Relaxed structures from a DFT study of Cu on Zn's site at the perfect screw dislocation in ZnSe (F-43m)

They can include metastable forms and reference structures, such as a clean host or a free molecule. Learned potentials proposed many of the starting structures, and made any amorphous part.

Carriers that the clean core traps (288 Se and 288 Zn atoms, charge -1), relaxed in r2SCAN:
576
Lattice="21.2817 -19.6264 2.0022 20.5827 19.6264 -2.0039 0 0 16.0278" pbc="T T T"
Zn 30.058 10.24 -0.95
Se 13.792 9.338 -0.823
Zn 13.806 6.884 -0.702
Se 27.724 9.471 -0.742
Zn 16.11 10.152 -0.661
Se 16.109 12.601 -0.667
Se 20.76 9.391 -0.569
Zn 23.066 10.239 -0.592
Zn 25.377 13.528 -0.625
Se 18.46 6.087 -0.531
Se 25.413 6.189 -0.547
Zn 20.761 6.939 -0.495
Se 23.066 12.691 -0.546
Zn 18.412 13.445 -0.546
Zn 25.415 3.748 -0.373
Se 18.396 15.895 -0.41
Zn 20.69 16.746 -0.366
Se 23.136 2.876 -0.285
Zn 18.481 3.636 -0.346
Se 20.608 19.194 -0.096
Zn 33.822 0.294 -0.015
Zn 23.23 0.436 0.045
Se 20.956 -0.433 0.053
Se 27.851 -0.369 0.114
Zn 16.345 0.344 0.054
Se 14.083 -0.513 0.158
Zn 21.038 -2.881 0.322
Se 5.659 2.923 0.309
Se 25.719 -3.637 0.416
Zn 14.108 -2.932 0.539
Zn 28.049 -2.852 0.525
Zn 35.913 3.591 0.466
Zn 7.929 3.799 0.582
Se 33.61 2.735 0.685
Se 7.963 6.227 0.711
Se 30.404 -6.933 0.795
Zn 11.805 -6.167 0.913
Se 11.801 -3.73 0.938
Zn 31.236 6.968 0.942
Se 10.296 9.394 0.947
Zn 32.741 -6.167 1.047
Se 32.739 -3.725 1.018
Se 31.225 9.416 1.027
Zn 10.31 6.939 1.053
Se 9.468 -6.932 1.164
Zn 12.627 10.171 1.153
Se 12.676 2.724 1.312
Se 14.968 6.047 1.335
Se 28.891 6.236 1.254
Zn 26.553 10.28 1.282
Zn 14.942 13.409 1.329
Zn 7.105 -2.851 1.428
Zn 35.055 -2.941 1.419
Zn 28.854 3.811 1.381
Se 17.279 9.337 1.356
Se 24.241 9.442 1.405
Zn 19.584 10.187 1.43
Se 26.556 12.732 1.356
Se 4.777 -3.641 1.539
Zn 14.978 3.58 1.52
Se 21.938 6.14 1.519
Zn 17.278 6.884 1.451
Zn 24.238 6.993 1.458
Se 19.585 12.639 1.454
Zn 21.888 13.487 1.47
Se 26.59 2.923 1.643
Se 21.869 15.939 1.616
Se 19.671 2.829 1.689
Zn 21.958 3.691 1.696
Se 6.891 -0.375 1.815
Se 35.048 -0.532 1.884
Zn 37.303 0.345 1.926
Zn 2.299 0.437 1.91
Zn 19.789 0.389 2.03
Se 17.516 -0.475 2.08
Se 24.406 -0.394 2.075
Zn 12.788 0.288 2.066
Zn 26.664 0.501 2.074
Zn 8.996 0.635 2.242
Se 20.02 -16.795 2.278
Zn 22.308 -15.935 2.264
Se 22.22 -3.685 2.345
Zn 4.483 3.745 2.326
Se 22.287 -13.485 2.444
Zn 17.57 -2.92 2.361
Zn 24.523 -2.845 2.386
Se 37.125 2.778 2.407
Zn 17.631 -12.735 2.517
Zn 24.587 -12.635 2.503
Zn 19.934 -9.437 2.534
Se 19.934 -6.983 2.508
Zn 22.239 -6.139 2.493
Se 15.278 -3.762 2.534
Se 15.32 -13.571 2.641
Se 17.628 -10.279 2.608
Se 24.591 -10.184 2.558
Se 26.908 -6.896 2.607
Zn 15.287 -6.205 2.637
Se 29.246 -3.628 2.587
Se 9.14 3.008 2.61
Zn 26.903 -9.349 2.681
Zn 12.978 -9.448 2.818
Zn 29.238 -6.093 2.762
Se 31.723 -0.449 2.753
Zn 32.46 3.632 2.781
Se 12.971 -7.001 2.887
Se 32.409 6.093 2.883
Zn 31.59 -2.85 3.001
Zn 10.651 -2.85 2.97
Se 33.903 -7.007 3.081
Se 11.476 6.086 3.103
Zn 30.055 10.246 3.066
Zn 8.303 -6.089 3.206
Se 10.779 -0.45 3.227
Zn 11.522 3.627 3.22
Se 13.791 9.335 3.184
Se 30.071 3.011 3.35
Zn 13.805 6.881 3.305
Zn 27.711 7.034 3.276
Se 27.721 9.476 3.268
Zn 16.11 10.143 3.345
Se 16.113 12.589 3.337
Se 36.218 -3.778 3.429
Se 8.307 -3.627 3.374
Se 20.759 9.391 3.438
Zn 23.064 10.239 3.415
Zn 25.375 13.528 3.383
Se 18.459 6.088 3.477
Se 25.41 6.189 3.461
Zn 20.76 6.94 3.511
Se 23.065 12.692 3.462
Zn 18.413 13.44 3.46
Zn 38.507 -2.924 3.608
Zn 3.587 -2.845 3.575
Se 16.188 2.777 3.577
Zn 25.412 3.746 3.634
Se 18.401 15.888 3.595
Zn 20.692 16.745 3.64
Zn 29.924 0.638 3.703
Se 23.133 2.875 3.72
Zn 18.48 3.636 3.66
Se 38.462 -0.48 3.903
Se 3.465 -0.394 3.881
Zn 40.731 0.388 3.942
Zn 5.721 0.501 3.869
Se 20.612 19.191 3.914
Zn 33.711 0.287 3.953
Zn 23.232 0.435 4.045
Se 20.957 -0.434 4.058
Se 27.823 -0.378 4.133
Zn 16.344 0.344 4.06
Se 23.484 -16.749 4.247
Se 14.083 -0.513 4.165
Zn 18.834 -15.988 4.317
Zn 21.038 -2.882 4.328
Se 5.658 2.922 4.317
Se 18.744 -3.731 4.375
Se 25.709 -3.643 4.424
Se 18.81 -13.535 4.499
Se 25.761 -13.438 4.508
Zn 21.111 -12.686 4.459
Se 21.109 -10.233 4.533
Se 23.415 -6.935 4.509
Zn 18.76 -6.181 4.511
Zn 14.108 -2.932 4.546
Zn 28.038 -2.855 4.532
Zn 35.914 3.577 4.468
Zn 16.458 -9.47 4.627
Zn 23.415 -9.389 4.555
Se 16.456 -7.019 4.63
Zn 25.727 -6.102 4.587
Zn 7.929 3.798 4.59
Zn 14.156 -12.739 4.679
Zn 28.065 -12.602 4.697
Se 28.073 -10.158 4.705
Se 33.607 2.725 4.688
Se 7.962 6.226 4.718
Se 14.141 -10.285 4.793
Se 30.403 -6.938 4.802
Zn 30.408 -9.393 4.918
Zn 11.805 -6.166 4.921
Se 11.801 -3.729 4.946
Zn 31.245 6.941 4.932
Se 32.737 -3.734 5.027
Se 10.295 9.391 4.955
Se 31.227 9.396 5.028
Zn 32.74 -6.171 5.056
Zn 10.31 6.936 5.061
Se 9.467 -6.928 5.175
Zn 12.626 10.168 5.16
Se 12.676 2.724 5.319
Se 14.968 6.046 5.342
Se 28.893 6.233 5.256
Zn 26.549 10.283 5.29
Zn 14.943 13.396 5.328
Zn 7.104 -2.851 5.436
Zn 35.05 -2.941 5.423
Zn 28.857 3.807 5.372
Se 17.277 9.338 5.367
Se 24.239 9.443 5.412
Zn 19.583 10.187 5.438
Se 26.555 12.734 5.364
Se 4.776 -3.641 5.547
Zn 14.979 3.58 5.527
Se 21.936 6.139 5.525
Zn 17.278 6.885 5.46
Zn 24.235 6.994 5.464
Se 19.583 12.639 5.464
Zn 21.886 13.486 5.478
Se 26.588 2.924 5.648
Se 21.867 15.939 5.625
Se 19.667 2.828 5.695
Zn 21.954 3.691 5.702
Se 35.02 -0.53 5.826
Se 6.891 -0.375 5.823
Zn 37.277 0.334 5.928
Zn 2.301 0.436 5.918
Zn 19.786 0.387 6.033
Se 17.514 -0.476 6.085
Se 24.391 -0.396 6.084
Zn 12.788 0.288 6.074
Zn 26.644 0.503 6.083
Se 20.019 -16.797 6.289
Zn 22.307 -15.936 6.273
Zn 8.996 0.635 6.251
Zn 4.481 3.744 6.334
Se 22.215 -3.688 6.352
Zn 17.568 -2.921 6.368
Zn 24.518 -2.848 6.394
Se 37.114 2.77 6.419
Se 22.287 -13.487 6.453
Zn 17.626 -12.74 6.524
Zn 24.586 -12.636 6.511
Zn 19.932 -9.439 6.541
Se 19.932 -6.985 6.516
Zn 22.236 -6.142 6.5
Se 15.277 -3.765 6.541
Se 15.318 -13.581 6.646
Se 17.625 -10.283 6.615
Se 24.59 -10.185 6.566
Se 26.906 -6.898 6.614
Zn 15.285 -6.207 6.644
Se 29.24 -3.632 6.592
Se 9.14 3.008 6.617
Zn 26.902 -9.351 6.689
Zn 12.976 -9.453 6.824
Zn 29.236 -6.095 6.767
Se 31.728 -0.457 6.797
Zn 32.464 3.62 6.792
Se 12.969 -7.006 6.894
Se 32.409 6.083 6.887
Zn 31.586 -2.859 7.008
Zn 10.651 -2.85 6.978
Se 33.901 -7.012 7.089
Se 11.477 6.086 7.111
Zn 30.059 10.237 7.066
Zn 8.302 -6.088 7.216
Se 10.779 -0.45 7.234
Zn 11.523 3.627 7.228
Se 13.791 9.336 7.191
Se 30.065 3.016 7.348
Zn 13.806 6.882 7.313
Zn 27.712 7.032 7.277
Se 27.721 9.474 7.273
Se 36.227 -3.798 7.414
Se 8.307 -3.626 7.383
Se 20.758 9.39 7.446
Zn 16.109 10.15 7.356
Zn 23.064 10.239 7.423
Se 16.108 12.597 7.35
Zn 25.375 13.528 7.391
Se 18.459 6.087 7.485
Se 25.409 6.19 7.466
Zn 20.76 6.939 7.52
Se 23.064 12.691 7.469
Zn 18.409 13.445 7.468
Zn 38.505 -2.923 7.608
Zn 3.585 -2.846 7.584
Se 16.188 2.776 7.585
Zn 25.406 3.748 7.635
Se 18.393 15.893 7.605
Zn 20.685 16.744 7.648
Zn 29.911 0.646 7.682
Se 23.128 2.875 7.726
Zn 18.48 3.635 7.668
Se 38.45 -0.485 7.901
Se 3.465 -0.394 7.89
Zn 40.716 0.384 7.944
Zn 5.72 0.501 7.877
Se 20.605 19.192 7.918
Zn 33.76 0.227 7.97
Zn 23.217 0.435 8.05
Se 20.946 -0.436 8.064
Se 27.816 -0.376 8.137
Zn 16.345 0.343 8.068
Se 14.083 -0.514 8.172
Se 23.482 -16.75 8.256
Zn 18.823 -15.995 8.326
Zn 21.034 -2.884 8.335
Se 5.659 2.922 8.324
Se 18.74 -3.733 8.382
Se 25.708 -3.644 8.431
Se 18.805 -13.54 8.506
Se 25.76 -13.439 8.516
Zn 21.107 -12.69 8.467
Se 21.107 -10.236 8.541
Se 23.414 -6.937 8.516
Zn 18.758 -6.184 8.518
Zn 28.037 -2.854 8.535
Zn 35.895 3.571 8.482
Zn 16.456 -9.473 8.634
Zn 23.413 -9.391 8.563
Se 16.454 -7.023 8.637
Zn 25.726 -6.103 8.594
Zn 14.107 -2.933 8.553
Zn 7.929 3.799 8.597
Zn 14.155 -12.746 8.684
Zn 28.064 -12.603 8.704
Se 28.072 -10.159 8.712
Se 33.599 2.702 8.701
Se 7.963 6.227 8.726
Se 14.14 -10.29 8.799
Se 30.401 -6.94 8.808
Zn 30.407 -9.394 8.925
Zn 11.804 -6.169 8.928
Zn 31.246 6.937 8.935
Se 11.801 -3.732 8.953
Se 32.745 -3.736 9.028
Se 10.296 9.393 8.962
Se 31.227 9.393 9.034
Zn 32.737 -6.168 9.061
Zn 10.311 6.939 9.068
Se 9.468 -6.935 9.18
Zn 12.628 10.171 9.167
Se 12.677 2.724 9.327
Se 14.968 6.047 9.35
Se 28.891 6.236 9.259
Zn 26.551 10.28 9.297
Zn 14.942 13.419 9.344
Zn 7.104 -2.85 9.443
Zn 35.075 -2.918 9.386
Zn 28.844 3.812 9.363
Se 17.278 9.34 9.374
Se 24.24 9.442 9.419
Zn 19.583 10.188 9.446
Se 26.556 12.732 9.37
Zn 14.979 3.58 9.535
Se 21.938 6.139 9.533
Zn 17.278 6.886 9.467
Zn 24.237 6.993 9.472
Se 19.583 12.64 9.47
Zn 21.886 13.487 9.485
Se 4.776 -3.641 9.554
Se 21.866 15.94 9.631
Se 19.669 2.827 9.704
Se 26.578 2.926 9.65
Zn 21.956 3.69 9.711
Se 6.891 -0.375 9.831
Se 34.98 -0.579 9.863
Zn 37.203 0.29 9.914
Zn 2.295 0.435 9.925
Zn 19.787 0.387 10.044
Se 17.514 -0.477 10.094
Se 24.375 -0.4 10.086
Zn 12.789 0.287 10.081
Zn 26.62 0.504 10.075
Se 20.011 -16.801 10.299
Zn 22.299 -15.939 10.281
Zn 8.996 0.635 10.258
Zn 4.482 3.745 10.34
Se 22.212 -3.691 10.359
Zn 17.567 -2.922 10.376
Zn 24.514 -2.851 10.4
Se 37.096 2.748 10.426
Se 22.284 -13.489 10.46
Zn 17.622 -12.744 10.531
Zn 24.584 -12.637 10.518
Zn 19.929 -9.442 10.548
Se 19.93 -6.988 10.523
Zn 22.234 -6.144 10.507
Se 15.276 -3.766 10.549
Se 17.623 -10.287 10.622
Se 24.59 -10.185 10.573
Se 26.909 -6.895 10.62
Se 29.252 -3.623 10.595
Se 9.141 3.009 10.624
Se 15.313 -13.585 10.654
Zn 26.902 -9.349 10.695
Zn 15.285 -6.209 10.651
Zn 12.975 -9.457 10.83
Zn 29.24 -6.089 10.77
Se 31.763 -0.424 10.83
Zn 32.439 3.603 10.77
Se 12.969 -7.008 10.901
Se 32.403 6.074 10.893
Zn 10.651 -2.85 10.984
Zn 31.602 -2.839 10.995
Se 33.906 -7.009 11.093
Se 11.477 6.087 11.118
Zn 30.058 10.239 11.07
Zn 8.302 -6.09 11.22
Se 10.78 -0.45 11.24
Zn 11.523 3.628 11.235
Se 13.792 9.338 11.199
Se 30.044 3.002 11.336
Zn 13.806 6.883 11.32
Zn 27.714 7.03 11.285
Se 27.723 9.472 11.28
Se 36.215 -3.773 11.434
Se 8.307 -3.628 11.388
Zn 16.109 10.152 11.362
Zn 23.065 10.239 11.43
Se 16.109 12.6 11.357
Zn 25.376 13.528 11.397
Se 18.46 6.088 11.491
Se 25.412 6.189 11.475
Zn 20.761 6.939 11.526
Se 20.759 9.391 11.453
Se 23.065 12.692 11.476
Zn 18.412 13.445 11.476
Zn 38.498 -2.923 11.624
Zn 3.585 -2.845 11.59
Zn 29.844 0.622 11.59
Se 16.189 2.777 11.592
Zn 25.411 3.747 11.647
Se 18.396 15.894 11.612
Se 23.133 2.875 11.736
Zn 18.481 3.636 11.676
Zn 20.689 16.747 11.655
Se 38.44 -0.476 11.896
Se 3.463 -0.394 11.895
Zn 40.712 0.384 11.947
Zn 5.719 0.501 11.883
Se 20.604 19.194 11.923
Se 20.952 -0.436 12.075
Se 27.779 -0.389 12.129
Zn 16.345 0.343 12.075
Zn 23.225 0.435 12.066
Se 14.083 -0.513 12.179
Se 23.482 -16.751 12.26
Zn 18.802 -16.005 12.333
Zn 21.035 -2.884 12.343
Se 5.659 2.923 12.33
Se 18.741 -3.734 12.389
Se 25.706 -3.648 12.437
Se 18.799 -13.547 12.513
Se 25.761 -13.438 12.522
Zn 21.101 -12.694 12.474
Se 21.105 -10.24 12.547
Se 23.413 -6.939 12.523
Zn 18.757 -6.184 12.525
Zn 28.035 -2.86 12.533
Zn 35.901 3.555 12.479
Zn 16.454 -9.475 12.64
Zn 23.411 -9.393 12.569
Se 16.453 -7.024 12.644
Zn 25.724 -6.106 12.6
Zn 14.107 -2.932 12.56
Zn 33.174 0.354 12.619
Zn 7.929 3.8 12.603
Zn 14.148 -12.75 12.689
Zn 28.065 -12.6 12.711
Se 28.074 -10.155 12.719
Se 7.963 6.228 12.732
Se 14.138 -10.293 12.806
Se 30.405 -6.932 12.815
Se 33.536 2.804 12.777
Zn 30.41 -9.389 12.931
Zn 11.805 -6.168 12.933
Zn 31.245 6.944 12.936
Se 11.801 -3.731 12.959
Se 32.752 -3.731 13.025
Se 10.297 9.396 12.968
Se 31.227 9.399 13.038
Zn 32.745 -6.174 13.066
Zn 10.311 6.94 13.074
Se 9.468 -6.934 13.185
Zn 12.628 10.173 13.174
Se 12.677 2.725 13.333
Se 28.896 6.23 13.266
Zn 26.553 10.28 13.303
Zn 14.943 13.418 13.348
Zn 7.104 -2.851 13.449
Zn 35.059 -2.928 13.425
Zn 28.858 3.804 13.372
Se 14.969 6.047 13.356
Se 17.278 9.34 13.38
Se 24.241 9.442 13.426
Se 26.557 12.731 13.377
Zn 14.979 3.581 13.542
Se 21.939 6.139 13.54
Zn 17.278 6.886 13.473
Zn 24.238 6.993 13.479
Zn 19.584 10.188 13.452
Se 19.584 12.64 13.477
Zn 21.888 13.487 13.491
Se 4.776 -3.642 13.56
Se 21.868 15.94 13.638
Se 19.671 2.828 13.71
Se 26.591 2.924 13.662
Zn 21.958 3.691 13.719
Se 6.891 -0.375 13.837
Se 35.046 -0.516 13.894
Zn 2.295 0.436 13.93
Zn 37.303 0.366 13.921
Se 17.515 -0.476 14.101
Se 24.395 -0.396 14.101
Zn 12.788 0.288 14.088
Zn 19.788 0.388 14.052
Zn 26.647 0.506 14.102
Se 20.014 -16.799 14.299
Zn 22.303 -15.937 14.284
Zn 8.996 0.635 14.264
Zn 4.483 3.745 14.346
Se 22.217 -3.688 14.367
Zn 17.569 -2.921 14.382
Zn 24.52 -2.848 14.409
Se 37.12 2.785 14.431
Se 22.285 -13.487 14.465
Zn 17.615 -12.747 14.535
Zn 24.586 -12.635 14.524
Se 19.931 -6.987 14.529
Zn 22.236 -6.142 14.514
Se 17.622 -10.289 14.628
Se 24.592 -10.183 14.579
Zn 19.929 -9.442 14.554
Se 26.912 -6.892 14.627
Se 15.277 -3.764 14.555
Se 29.254 -3.617 14.602
Se 9.141 3.009 14.63
Se 15.304 -13.594 14.661
Zn 26.904 -9.347 14.702
Zn 15.285 -6.207 14.657
Zn 12.976 -9.452 14.835
Zn 29.243 -6.087 14.78
Se 31.788 -0.436 14.828
Zn 32.445 3.706 14.841
Se 12.969 -7.005 14.907
Se 32.402 6.145 14.923
Zn 31.61 -2.879 14.994
Zn 10.651 -2.85 14.99
Se 33.905 -7.005 15.103
Se 11.477 6.088 15.124
Zn 8.303 -6.09 15.226
Se 10.779 -0.45 15.247
Zn 11.523 3.628 15.241
Zn 27.718 7.027 15.292
Se 36.216 -3.766 15.448
Se 8.308 -3.628 15.394
Se 30.066 3.045 15.37
Zn 38.507 -2.918 15.627
Zn 3.586 -2.845 15.597
Se 16.189 2.777 15.599
Zn 29.928 0.683 15.673
Se 38.45 -0.472 15.913
Se 3.463 -0.393 15.901
Zn 5.719 0.501 15.889
Zn 40.724 0.389 15.958
Se 23.483 -16.749 16.266
Zn 18.833 -15.985 16.334
Se 18.744 -3.73 16.396
Se 18.806 -13.533 16.518
Se 25.761 -13.438 16.528
Zn 21.109 -12.686 16.479
Se 23.418 -6.932 16.529
Zn 18.761 -6.18 16.531
Se 21.109 -10.232 16.553
Zn 16.46 -9.467 16.646
Zn 23.416 -9.387 16.575
Zn 25.73 -6.098 16.607
Zn 14.161 -12.731 16.698
Zn 28.065 -12.6 16.717
Se 28.074 -10.156 16.726
Se 16.457 -7.017 16.651
Se 14.144 -10.278 16.813
Zn 30.41 -9.39 16.938
